Simulation summary

| Compound | Space group | System | Functional | Remark | Formation enthalpy [eV] |
|---|---|---|---|---|---|
| Mg₃Zn₃S₄Se₂ | Cm | neutral S vacancy (V_S) (site 2 of 4), 36-atom cell, μi = μi(pure element) | PET-OMat-S (machine-learned potential) | - | 3.9 |
| Ag₃Al₅ | P2/m | neutral Ag vacancy (V_Ag) (next to 6 Ag and 6 Al), supercell size: 32 atoms, chemical potential limit: Ag-rich | HSE | doubtful: it includes the strain energy of another functional's geometry | 0.6 |
| In₅N₂P₃ | Cm | neutral P vacancy (V_P) (site 3 of 3), 30-atom cell, μi = μi(pure element) | r2SCAN+D3(BJ)-ATM | - | 2.2 |
| InGaAsSb | Pmn2₁ | neutral Sb on the As site (Sb_As), 32-atom cell, μi = μi(pure element) | LDA | doubtful: it includes the strain energy of another functional's geometry | 0.1 |
| MgZr2In | I4/mmm | neutral H interstitial, 32-atom cell, from the pure elements | r²SCAN | - | -0.7 |
| Sr6Sn2O | P21/c | neutral Sr-on-Sn antisite, 36-atom cell, from the pure elements | PET-OMat-S (machine-learned potential) | - | 3.6 |
| Hf₂CoAl₈ | P4/mmm | neutral Al vacancy (V_Al) (site 2 of 3), 33-atom cell, μi = μi(pure element) | r²SCAN | - | 1.6 |
| TaZn₂Ga₄ | I4/mmm | neutral Ga interstitial (Gaᵢ), 28-atom cell, μi = μi(pure element) | r²SCAN | doubtful | 1.0 |
| Ca3Pd7Ag2 | C2/m | neutral Pd-on-Ca antisite (16-fold site), 36-atom cell, from the pure elements | r²SCAN | - | 2.4 |
| InGa₆Sb₇ | P1 | neutral Sb interstitial (Sbᵢ), 28-atom cell, μi = μi(pure element) | SCAN | doubtful: it includes the strain energy of another functional's geometry | 3.1 |
| Hf3TiS4Se4 | P-3m1 | neutral Ti interstitial, 36-atom cell, from the pure elements | r²SCAN | doubtful: it includes the strain energy of another functional's geometry | -1.1 |
| ZrTi₄NbN₆ | P2/m | neutral Ti vacancy (V_Ti) (site 1 of 2), 24-atom cell, μi = μi(pure element) | GGA-PBEsol | doubtful | 3.1 |